Computed values

When Nb3WO8 in R3m is calculated with rVV10, the energy of formation is -2.3 eV/atom.

We ran DFT-HSE06 on monoclinic MoRu in P21/m (remark: doubtful: it includes the strain energy of another functional's geometry) and found that its energy of formation is 0.2 eV/atom.

When tetragonal SnGeTe4 in P-42c is calculated with DFT-PBEsol, the energy of formation is 0.0 eV/atom.

We ran DFT-HSE06 on tetragonal BaAg3Pb in I4mm and found that its energy of formation is -0.2 eV/atom.

We ran DFT-r2SCAN on rhombohedral Ni2PtTe6 in R-3 and found that its energy of formation is -0.3 eV/atom.

We ran DFT-PBEsol on rhombohedral SrCO3 (strontium carbonate) in R3m and found that its energy of formation is -2.3 eV/atom. Experiment gives SrCO3 (strontianite, Pnma) a formation enthalpy of -291.4 kcal/mol.

We ran DFT-PBEsol on tetragonal ZrTi3Ag4 in P4mm and found that its energy of formation is -0.1 eV/atom.

We ran MS-PBEl on rhombohedral C3Si5 in R3m and found that its energy of formation is 0.1 eV/atom.

When HgMn3STe3 in Amm2 is calculated with vdW-DF2 (remark: not the ground state), the energy of formation is -0.2 eV/atom.

We ran DFT-HSE06 on tetragonal Sr2MnO2Cl2 in I4/mmm and found that its energy of formation is -2.5 eV/atom.

We ran DFT-HSE06 on orthorhombic Cs2Ag2ZnHgSe4 in C222 and found that its energy of formation is -0.7 eV/atom.

When Cu2ZnTiS2Se2 in Fmm2 is calculated with PET-OMat-S (machine-learned potential), the energy of formation is -0.7 eV/atom.

When Cs2GaScO4 in P2/m is calculated with MACE-MPA-0 (machine-learned potential), the energy of formation is -2.1 eV/atom.

When orthorhombic TiSiO4 (titanium orthosilicate) in C2221 is calculated with SevenNet-0+D3(BJ) (machine-learned potential), the energy of formation is -2.9 eV/atom.

When LiMgPdSn in F-43m is calculated with OFR2, the energy of formation is -0.6 eV/atom.

We ran DFT-HSE06 on L12 Pd3Au (remark: doubtful: it includes the strain energy of another functional's geometry) and found that its energy of formation is -0.1 eV/atom.

We ran PET-MAD-S 1.6 (machine-learned potential) on Cs2AlBr5 in P4/mmm and found that its energy of formation is -1.8 eV/atom.

We ran BLYP on cubic InNiSn in F-43m and found that its energy of formation is 0.0 eV/atom.

When NiAs-type SnCu is calculated with DFT-r2SCAN, the energy of formation is 0.0 eV/atom.

We ran PET-OMat-S (machine-learned potential) on LaScAsTe in R3m and found that its energy of formation is -1.4 eV/atom.

We ran DFT-PBEsol on La2Co4B2SiGe in Amm2 and found that its energy of formation is -0.6 eV/atom.

When monoclinic CaOBr in C2/m is calculated with revTPSS (remark: doubtful: it includes the strain energy of another functional's geometry), the energy of formation is -2.1 eV/atom.

When vacancy-ordered double perovskite Rb2SnBr6 in Fm-3m is calculated with DFT-PBEsol, the energy of formation is -1.4 eV/atom.

When rhombohedral Mg3ZnO4 in R-3m is calculated with MACE-MPA-0 (machine-learned potential), the energy of formation is -2.5 eV/atom.

We ran N12 on rhombohedral LuAuO2 in R-3m and found that its energy of formation is -2.2 eV/atom.

We ran RPA@r2SCAN on orthorhombic Pd3Ag in Cmmm and found that its energy of formation is 0.0 eV/atom.

When monoclinic La3Bi6Sb2As in C2/m is calculated with DFT (LDA) (remark: doubtful: it includes the strain energy of another functional's geometry), the energy of formation is -0.6 eV/atom.

We ran r2SCAN+rVV10 on tetragonal Sc2Al2BiSb in I4mm and found that its energy of formation is -0.5 eV/atom.

When BaPbTi2O6 in P4mm is calculated with DFT-HSE06, the energy of formation is -2.8 eV/atom.

When tetragonal MgCdSi2Sb4 in I-4 is calculated with DFT-HSE06, the energy of formation is -0.1 eV/atom.

When tetragonal CsRbS in P42/mmc is calculated with PET-OMAD-S (machine-learned potential), the energy of formation is -1.0 eV/atom.

When tetragonal VTiRh6 in P4/mmm is calculated with SCAN+rVV10 (remark: doubtful: it includes the strain energy of another functional's geometry), the energy of formation is -0.6 eV/atom.